First-principles data

Within r²SCAN, NiCu (Pnma) is found to have a minimum Ni–Cu interatomic distance of 2.46 Å.

Hf2Ir (I4/mcm) was studied in r²SCAN, where its minimum Hf–Ir interatomic distance equals 2.78 Å.

Within r²SCAN, K4 Nb8 O34 P4 Si1 (P-4m2, tetragonal) is found to have a minimum P–O interatomic distance of 1.52 Å, a minimum Si–O interatomic distance of 1.64 Å, a minimum Nb–O interatomic distance of 1.87 Å and a minimum K–O interatomic distance of 2.63 Å.

Cu2 K2 Np1 Te4 (C2/m, monoclinic) was studied in r2SCAN+rVV10, where its minimum Cu–Te interatomic distance equals 2.63 Å, its minimum Np–Te interatomic distance equals 3.04 Å and its minimum K–Te interatomic distance equals 3.47 Å.

Within r2SCAN+rVV10, K2 La1 Se4 Sm1 (P2/m, monoclinic) is found to have a minimum Sm–Se interatomic distance of 2.94 Å, a minimum La–Se interatomic distance of 3.01 Å and a minimum K–Se interatomic distance of 3.28 Å.

Ga3 Zn1 (P4/mmm, tetragonal) was studied in r²SCAN, where its minimum Zn–Ga interatomic distance equals 2.80 Å and its Ga–Ga nearest-neighbor distance equals 2.89 Å.

Within r²SCAN, Ti2FeCo2IrAl2 (P-4m2) is found to have a minimum Ti–Co interatomic distance of 2.51 Å, a minimum Ti–Fe interatomic distance of 2.51 Å, a minimum Co–Al interatomic distance of 2.53 Å, a minimum Fe–Al interatomic distance of 2.53 Å and a minimum Ir–Al interatomic distance of 2.57 Å.

Co1 Ge1 La2 (P2_1/m, monoclinic) was studied in r²SCAN, where its minimum Co–Ge interatomic distance equals 2.65 Å and its minimum La–Co interatomic distance equals 3.07 Å.

Within r²SCAN, Ge1 Mg2 Pd5 Si2 (P4/mbm, tetragonal) is found to have a minimum Pd–Si interatomic distance of 2.40 Å, a minimum Pd–Ge interatomic distance of 2.68 Å and a minimum Mg–Si interatomic distance of 2.73 Å.

hexagonal Rb3Bi (P63/mmc) was studied in r2SCAN+rVV10, where its minimum Rb–Bi interatomic distance equals 3.70 Å.

Ag2 Ba4 Rh1 (C2/m, monoclinic) was studied in r²SCAN, where its Ag–Ag nearest-neighbor distance equals 2.88 Å and its minimum Ba–Rh interatomic distance equals 3.01 Å.

Ag1 Ga2 Pd2 (P4/mbm, tetragonal) was studied in r²SCAN, where its minimum Pd–Ga interatomic distance equals 2.56 Å and its minimum Ag–Ga interatomic distance equals 2.77 Å.

Within r²SCAN, Mg1 Sr1 (Cmcm, orthorhombic) is found to have a Mg–Mg nearest-neighbor distance of 3.19 Å and a minimum Sr–Mg interatomic distance of 3.63 Å.

Rb2KSbSe4 (I-42m) was studied in r2SCAN+rVV10, where its minimum Sb–Se interatomic distance equals 2.51 Å, its minimum K–Se interatomic distance equals 3.23 Å and its minimum Rb–Se interatomic distance equals 3.37 Å.

FeSb2Se4 (C2/m) was studied in r2SCAN+rVV10, where its minimum Fe–Se interatomic distance equals 2.54 Å and its minimum Sb–Se interatomic distance equals 2.63 Å.

Co1 Pd1 Ta1 (C2/m, monoclinic) was studied in r²SCAN, where its Co–Co nearest-neighbor distance equals 2.47 Å, its minimum Ta–Co interatomic distance equals 2.54 Å and its minimum Ta–Pd interatomic distance equals 2.69 Å.